Computed values

BaYZrPdAu (Cmcm)
functional: r²SCAN
formation energy: -0.60 eV/atom

LiMgSc5V2N8 (R3m)
functional: r²SCAN
formation energy: -1.65 eV/atom

LiFeS2 (R3m)
functional: r²SCAN
formation energy: -0.83 eV/atom

Cu₂HfO₄ (P1̄)
functional: r²SCAN
formation energy: -1.98 eV/atom

Pt₂In₂Te₅ (P3m1)
functional: r2SCAN+rVV10
formation energy: -0.41 eV/atom

SrNb₂ (I4/mmm)
functional: r²SCAN
formation energy: 0.33 eV/atom

Fe₈Rh₇Ag (Pm3̄m)
functional: r²SCAN
formation energy: -0.13 eV/atom

MgSc2TaS6 (C2/m)
functional: r2SCAN+rVV10
formation energy: -1.78 eV/atom

Ba₃Zn₂O₅ (Cmcm)
functional: r²SCAN
formation energy: -2.33 eV/atom

wulfenite (PbMoO₄)
functional: r²SCAN
formation energy: -1.97 eV/atom
experiment: formation enthalpy = -1051.9 kJ/mol (wulfenite, 298.15 K)

Al₃C₂ (P1̄), without spin polarization
functional: r²SCAN
formation energy: -0.18 eV/atom

HgMnS2 (C2/m)
functional: r²SCAN
formation energy: -0.60 eV/atom

IrPtSnSiSb (Pnma)
functional: r2SCAN+rVV10
formation energy: -0.42 eV/atom

La₂GaSi (P2₁/m)
functional: r²SCAN
formation energy: -0.78 eV/atom

SrGaO (P63/mmc)
functional: r²SCAN
formation energy: -1.73 eV/atom

W₂₀AlSi₉ (I422)
functional: r²SCAN
formation energy: -0.11 eV/atom

ordered CuSe₀.₂S₀.₈ (P3̄m1)
functional: r2SCAN+rVV10
formation energy: -0.26 eV/atom

Sc₃InSe₄ (Pmm2)
functional: r2SCAN+rVV10
formation energy: -1.69 eV/atom

HfMnB₄ (Pbam)
functional: r²SCAN
formation energy: -0.67 eV/atom

CaMg₅Bi₃ (Amm2)
functional: r²SCAN
formation energy: -0.30 eV/atom

NiCoRuO4 (Imma)
functional: r2SCAN+U
formation energy: -1.25 eV/atom

WRuIr2Pt (C2/m)
functional: r²SCAN
formation energy: -0.28 eV/atom

RhVS₃ (P2₁/m)
functional: r2SCAN+rVV10
formation energy: -0.89 eV/atom

YRh₂Pt₄AuAl₄ (I4/mmm)
functional: r²SCAN
formation energy: -1.09 eV/atom

anti-bixbyite Zn₃N₂, without spin polarization
functional: r²SCAN
formation energy: -0.03 eV/atom
experiment: Zn3N2 (cubic D5_3 type, Ia-3): formation enthalpy = -22.2 kJ/mol (298 K)

Ag₂HfTiO₅ (P1)
functional: r²SCAN
formation energy: -2.37 eV/atom

CrMn₃Al₂B₄ (Pmm2)
functional: r²SCAN
formation energy: -0.38 eV/atom

Li₅Nb₆O₁₈ (P1)
functional: r²SCAN
formation energy: -2.71 eV/atom

CrNiSi (Pnma)
functional: r²SCAN
formation energy: -0.42 eV/atom

Ba₂C (C2/m)
functional: r²SCAN
formation energy: 0.47 eV/atom

RuO₂ (P4₂/mnm), without spin polarization
functional: r²SCAN
formation energy: -1.18 eV/atom
experiment: RuO2 (P42/mnm): formation enthalpy = -72.8 kcal/mol (298 K)

LiHfPtAl (F4̄3m)
functional: r²SCAN
formation energy: -0.96 eV/atom